1. TiSiC2 (R3m, rhombohedral): PET-OMAD-S (machine-learned potential) volume per atom 11.6 Å³/atom
2. Al4AsPSb2 (Pm), at 4.5 GPa: PBE a 5.756 Å, b 4.097 Å, unit-cell edge length c 8.227 Å, ρ 3.915 g cm⁻³, mean NN distance 2.439 Å, smallest first-neighbour distance of arsenic 2.427 Å
3. greenockite (CdS), (0001)-plane biaxial strain: +3%: PBE E(ε) − E(0) 12.97 meV/atom, average in-plane normal stress (+ tensile, − compressive) 2.563 GPa
4. MnTiPb2O6 (P4/mmm, tetragonal): PBEsol total magnetic moment per atom 0.30 μ_B/atom
5. Ta2O5 (Cm, monoclinic), +3% [100]/[010] shear strain: PBEsol CBM effective mass 2.37 m₀
6. ordered K0.5Li3.5MnO3 (C2/m, monoclinic): PBE+U total magnetic moment per atom 0.00 μ_B/atom
7. ordered Cd0.5Hg0.5S (P3m1, trigonal), biaxially strained by +1.5% in the (0001) plane, cell otherwise fixed: Stillinger-Weber (force field) (remark: without LO-TO splitting) highest phonon wavenumber at q = 0 (without LO–TO splitting) 360 1/cm
8. ordered NbAs0.375P0.625 (Cm, monoclinic), biaxially strained by +3% in the (001) plane, cell otherwise fixed: r²SCAN E(ε) − E(0) 36.02 meV/atom, average in-plane normal stress (+ tensile, − compressive) 10.89 GPa
9. B3N2P (Imm2), +1.5% shear strain between [001] and [100]: GFN1-xTB (tight binding) computed lowest direct band-gap energy E_dir 3.862 eV
10. NbMoN2 (P-3m1), at 10 GPa: r²SCAN a 2.859 Å, unit-cell edge length c 5.715 Å, ρ 8.900 g cm⁻³, mean NN distance 2.175 Å, smallest first-neighbour distance of niobium 2.201 Å, largest Nb–ligand distance in the first coordination shell 2.201 Å
11. wurtzite AlSb: PBEsol computed bandgap energy 0.98 eV [experiment: AlSb (sphalerite, F-43m): band gap 1.6 eV (298 K)]
12. Hf2SrPbO6 (Pmm2, orthorhombic): PBE (remark: doubtful) CBM effective mass 1.06 m₀